Simulation summary

| crystal | space group | method | remark | result |
|---|---|---|---|---|
| tetragonal V4Cr3Al | P4/mmm, No. 123 | r²SCAN | - | mean Bader basin volume V_Bader of V 11.9 Å^3; mean Bader basin volume V_Bader of Cr 14.2 Å^3; mean Bader basin volume V_Bader of Al 14.1 Å^3 |
| tetragonal C4H12AuN | P4/nmm, No. 129 | r²SCAN+rVV10 | - | energy separation between the two highest valence bands 0.00 eV |
| tetragonal Zr3Au2 | P4/mmm, No. 123 | r²SCAN | - | reflectance at a wavelength of 450 nm 46 %; reflectance at a wavelength of 550 nm 55 %; reflectance at a wavelength of 633 nm 60 %; reflectance at a wavelength of 650 nm 61 % |
| monoclinic Cs6SI2Br2 | C2/m, No. 12 | r²SCAN+rVV10 shifted to the HSE06 gap | - | long-wavelength refractive index 1.66; electronic part of the relative permittivity (εel) 2.74; index of refraction at 589 nm 1.71; double refraction at long wavelengths 0.020; birefringence Δn at 589 nm 0.038; photon energy hν at the 1 per micron onset of direct absorption 2.75 eV |
| triclinic C10H13NaO9 | P-1, No. 2 | r²SCAN+rVV10 | - | hull distance 167 meV atom⁻¹; atomization energy per atom 4.78 eV per atom; ρ 1.72 g/cm³ |
| orthorhombic Ba3In2WO9 | Immm, No. 71 | HSE06 | - | calculated smallest direct band-gap energy Eg,dir 3.87 eV; calculated band gap with SOC 3.78 eV; calculated spin-orbit-corrected direct band-gap energy 3.84 eV |
| monoclinic ScZrCoSi2 | C2/m, No. 12 | r²SCAN | metallic, and in good metals electrons carry most of the heat | B/G 1.45; vl 7.20 km/s; shear wave velocity 4.32 km/s; average sound velocity 4.77 km/s; Debye temperature 565 K; κ_min 1.4 W m⁻¹ K⁻¹ |
| cubic VMoCr2 | F-43m, No. 216 | r²SCAN | - | L* value 82; a* value 0.00; CIE 1976 b* coordinate 1; CIELAB chroma C* 1 |